DFT results

We ran DFT-PBEsol on CaZrO3 (Amm2) (on the lattice of PbZrO3) and found that its median energy of the optical transitions is 7.425 eV.

We ran DFT-r2SCAN on In3PAsSb (Pm) (-2.4% uniaxial strain along [100]) and found that its median energy of the optical transitions is 3.579 eV, its energy relative to the unstrained cell is 3.796 meV/atom and its uniaxial stress, positive in tension is -1.649 GPa.

We ran HSE06+BSE on Kr (Fm-3m) (at 2 GPa) and found that its median energy of the optical transitions is 10.86 eV.

We ran DFT-r2SCAN on KSc2NbO6 (R3) and found that its median energy of the optical transitions is 8.067 eV.

We ran r2SCAN+rVV10 on AuNCO (Pm) and found that its median energy of the optical transitions is 3.838 eV.

We ran TASK on SrTaNO2 (Pmc21) (+2% uniaxial strain along [010], other dimensions held) and found that its median energy of the optical transitions is 7.609 eV.

When InB3N2P2 (Pmm2) (+3% biaxial strain in the (010) plane) is calculated with mBJ, the median energy of the optical transitions is 2.665 eV.

We ran revTPSS on BaGe3Te4 (Pm) and found that its median energy of the optical transitions is 2.478 eV.

When LaTaN2O (Fmmm) (started as Fmmm) is calculated with DFT-r2SCAN, the median energy of the optical transitions is 4.580 eV.

When TlI-type SnS (-1.6% uniaxial strain along [010]) is calculated with SCAN, the median energy of the optical transitions is 2.731 eV.

We ran DFT-r2SCAN on KInS2 (Pccn) (on the lattice of AgInS2) (remark: doubtful: a control may not isolate what it is meant to, or may not be quite as described) and found that its median energy of the optical transitions is 6.216 eV.

We ran DFT (LDA) on Sn3PbO8 (Pm) (+2% biaxial strain in the (001) plane) and found that its median energy of the optical transitions is 5.617 eV.

We ran r2SCAN+D4 on orthorhombic SiS2 (Ibam) (-4.5% biaxial strain in the (010) plane) and found that its median energy of the optical transitions is 8.017 eV.

When In5Ga3N8 (C222) is calculated with DFT-PBEsol, the median energy of the optical transitions is 5.059 eV.

When tetragonal InTe (+0.8% uniaxial strain along [001]) is calculated with DFT-r2SCAN, the median energy of the optical transitions is 3.233 eV, the energy relative to the unstrained cell is 0.325 meV/atom and the uniaxial stress, positive in tension is 0.385 GPa.

When SiGe (P-4m2) (+0.5% biaxial strain in the (100) plane) is calculated with DFT-PBEsol, the median energy of the optical transitions is 3.455 eV, the energy relative to the unstrained cell is 0.610 meV/atom and the mean in-plane stress, positive in tension is 0.910 GPa.